Relaxed structures from a DFT study of the reaction PH2C(CH3)3(g) → PH2* + C(CH3)3* (dissociative adsorption; PH2 goes to the Ge rest atom and C(CH3)3 to the Ge adatom) at an adatom and the nearest rest atom (bare Ge and bare Ge) on clean Ge(111)-2×2 with adatoms

They can include metastable forms and reference structures, such as a clean host or a free molecule. Learned potentials proposed many of the starting structures, and made any amorphous part.

A slab (C4Ge99H23P), relaxed in r2SCAN+rVV10 with the first 36 atoms held:
127
Lattice="13.8573 0 0 6.9286 12.0007 0 0 0 32.5" pbc="T T F"
H 0 0 6
H 6.929 0 6
H 3.464 2 6
H 10.393 2 6
H 6.929 4 6
H 13.857 4 6
H 3.464 6 6
H 10.393 6 6
H 6.929 8.001 6
H 13.857 8.001 6
H 10.393 10.001 6
H 17.322 10.001 6
Ge 0 0 7.54
Ge 6.929 0 7.54
Ge 3.464 2 7.54
Ge 10.393 2 7.54
Ge 6.929 4 7.54
Ge 13.857 4 7.54
Ge 3.464 6 7.54
Ge 10.393 6 7.54
Ge 6.929 8.001 7.54
Ge 13.857 8.001 7.54
Ge 10.393 10.001 7.54
Ge 17.322 10.001 7.54
Ge 2.309 0 8.357
Ge 9.238 0 8.357
Ge 5.774 2 8.357
Ge 12.703 2 8.357
Ge 2.309 4 8.357
Ge 9.238 4 8.357
Ge 5.774 6 8.357
Ge 12.703 6 8.357
Ge 9.238 8.001 8.357
Ge 16.167 8.001 8.357
Ge 5.774 10.001 8.357
Ge 12.703 10.001 8.357
Ge 2.303 0.007 10.81
Ge 5.771 2.003 10.758
Ge 12.708 1.997 10.809
Ge 9.237 4.008 10.809
Ge 16.161 4 10.806
Ge 5.775 6.004 10.807
Ge 12.707 5.999 10.759
Ge 9.241 7.999 10.806
Ge 16.165 8 10.807
Ge 5.772 9.995 10.759
Ge 12.713 10.001 10.811
Ge 16.164 11.989 10.809
Ge 4.631 0.021 11.597
Ge 8.06 1.997 11.589
Ge 4.629 3.976 11.592
Ge 11.562 4.018 11.599
Ge 8.084 6.007 11.647
Ge 14.983 6 11.606
Ge 11.565 7.978 11.601
Ge 18.488 8.024 11.606
Ge 8.059 9.999 11.598
Ge 18.489 11.975 11.601
Ge 15.011 2.003 11.66
Ge 15.017 9.992 11.666
Ge 8.008 2.006 14.044
Ge 4.629 3.968 14.029
Ge 14.956 6 14.046
Ge 18.501 8.047 14.046
Ge 4.646 0.069 14.055
Ge 14.994 2.008 14.133
Ge 11.609 4.072 14.055
Ge 8.094 6.032 14.113
Ge 11.611 7.925 14.058
Ge 7.99 9.989 14.053
Ge 15.029 9.973 14.141
Ge 18.512 11.908 14.059
Ge 10.405 1.997 14.469
Ge 10.387 9.985 14.472
Ge 17.314 6.008 14.589
Ge 6.928 4.037 14.915
Ge 0.006 0.005 14.994
Ge 3.443 2.017 14.969
Ge 13.876 4.005 15.023
Ge 10.388 5.996 14.987
Ge 6.915 7.989 15.012
Ge 13.877 7.991 15.03
Ge 17.32 9.98 15.033
Ge 13.869 11.977 14.951
Ge 10.423 1.98 16.871
Ge 3.463 5.992 16.944
Ge 10.391 9.971 16.872
Ge 6.914 4.114 17.396
Ge 3.375 2.066 17.475
Ge 13.842 4.15 17.53
Ge 10.584 6.007 17.491
Ge 13.869 7.82 17.54
Ge 6.81 8.089 17.515
Ge 17.474 9.898 17.543
Ge 20.684 11.838 17.498
Ge 13.89 11.95 17.458
Ge 5.769 2.018 17.976
Ge 12.633 2.011 18.014
Ge 9.331 3.903 18.015
Ge 9.261 8.06 18.009
Ge 9.272 11.857 18.041
Ge 9.38 0.057 18.069
Ge 12.577 9.905 18.061
Ge 5.55 6.044 18.25
Ge 16.244 4.223 18.281
Ge 16.282 7.802 18.262
Ge 12.713 5.988 18.749
Ge 5.783 9.976 18.749
Ge 10.434 2.01 19.48
Ge 10.356 9.937 19.483
Ge 17.322 6.021 20.004
P 6.005 2.526 20.274
H 7.378 2.738 20.526
H 5.472 3.82 20.472
H 3.574 0.927 20.686
H 12.72 11.629 20.73
C 6.06 0.16 21.646
C 3.88 1.441 21.6
H 3.409 2.427 21.616
H 7.149 0.227 21.698
C 5.402 1.539 21.712
H 3.497 0.868 22.449
H 12.646 11.56 22.492
C 5.806 2.278 22.99
H 5.359 3.273 23.04
H 6.89 2.376 23.078
H 5.45 1.706 23.852

A slab (C4Ge99H23P), relaxed in r2SCAN+rVV10 with the first 36 atoms held:
127
Lattice="13.8573 0 0 6.9286 12.0007 0 0 0 32.5" pbc="T T F"
H 0 0 6
H 6.929 0 6
H 3.464 2 6
H 10.393 2 6
H 6.929 4 6
H 13.857 4 6
H 3.464 6 6
H 10.393 6 6
H 6.929 8.001 6
H 13.857 8.001 6
H 10.393 10.001 6
H 17.322 10.001 6
Ge 0 0 7.54
Ge 6.929 0 7.54
Ge 3.464 2 7.54
Ge 10.393 2 7.54
Ge 6.929 4 7.54
Ge 13.857 4 7.54
Ge 3.464 6 7.54
Ge 10.393 6 7.54
Ge 6.929 8.001 7.54
Ge 13.857 8.001 7.54
Ge 10.393 10.001 7.54
Ge 17.322 10.001 7.54
Ge 2.309 0 8.357
Ge 9.238 0 8.357
Ge 5.774 2 8.357
Ge 12.703 2 8.357
Ge 2.309 4 8.357
Ge 9.238 4 8.357
Ge 5.774 6 8.357
Ge 12.703 6 8.357
Ge 9.238 8.001 8.357
Ge 16.167 8.001 8.357
Ge 5.774 10.001 8.357
Ge 12.703 10.001 8.357
Ge 2.303 0.009 10.811
Ge 5.777 2 10.758
Ge 12.703 1.999 10.808
Ge 9.24 4.003 10.806
Ge 16.158 3.993 10.809
Ge 5.781 6.004 10.809
Ge 12.7 5.996 10.759
Ge 9.236 8.002 10.806
Ge 16.161 8.004 10.809
Ge 12.712 9.999 10.81
Ge 19.627 10.004 10.759
Ge 16.169 11.995 10.806
Ge 4.631 0.02 11.596
Ge 8.058 1.996 11.59
Ge 4.629 3.979 11.59
Ge 11.564 4.022 11.606
Ge 8.09 6.004 11.647
Ge 14.986 5.997 11.603
Ge 11.561 7.978 11.597
Ge 18.485 8.022 11.6
Ge 8.056 10.003 11.6
Ge 18.492 11.975 11.606
Ge 15.004 2 11.666
Ge 15.016 10 11.661
Ge 8.05 1.993 14.026
Ge 4.661 3.938 14.044
Ge 11.578 4.045 14.046
Ge 18.505 11.949 14.047
Ge 4.667 0.058 14.054
Ge 14.981 2.001 14.142
Ge 8.106 6.025 14.112
Ge 14.917 5.985 14.061
Ge 11.587 7.912 14.053
Ge 18.508 8.086 14.056
Ge 7.987 10.016 14.057
Ge 15.028 9.988 14.134
Ge 17.317 6.005 14.478
Ge 10.387 9.986 14.468
Ge 10.405 1.996 14.583
Ge 6.962 4.017 14.911
Ge 13.842 0.011 15.03
Ge 3.439 1.997 14.953
Ge 13.844 3.988 15.033
Ge 10.393 5.982 15.011
Ge 6.929 7.993 14.986
Ge 13.862 8.006 14.996
Ge 17.318 10.016 15.024
Ge 13.884 11.988 14.968
Ge 10.378 2.001 16.937
Ge 17.27 6.024 16.881
Ge 10.354 9.995 16.868
Ge 7.026 4.05 17.391
Ge 3.405 2.01 17.459
Ge 13.69 4.08 17.543
Ge 10.531 5.947 17.514
Ge 13.759 7.837 17.501
Ge 6.835 8.162 17.491
Ge 17.459 10.061 17.532
Ge 20.617 11.921 17.54
Ge 13.956 11.955 17.473
Ge 5.795 2.005 17.976
Ge 5.636 6.03 18.017
Ge 16.206 7.949 18.026
Ge 9.278 8.051 18.004
Ge 12.554 9.96 18.036
Ge 16.144 4.149 18.081
Ge 9.215 11.852 18.061
Ge 9.384 3.836 18.242
Ge 9.396 0.175 18.272
Ge 12.471 2 18.252
Ge 19.619 9.999 18.75
Ge 12.68 5.994 18.75
Ge 17.311 6.038 19.49
Ge 10.355 9.938 19.478
Ge 10.409 2.014 19.988
P 6.128 2.459 20.274
H 7.523 2.535 20.496
H 5.728 3.793 20.506
H 3.618 0.968 20.685
H 12.714 11.586 20.728
C 6.064 0.102 21.649
C 3.943 1.478 21.595
H 3.515 2.484 21.598
H 7.154 0.123 21.717
C 5.467 1.509 21.711
H 3.529 0.934 22.448
H 12.61 11.516 22.489
C 5.903 2.228 22.99
H 5.497 3.239 23.045
H 6.991 2.282 23.072
H 5.528 1.668 23.852
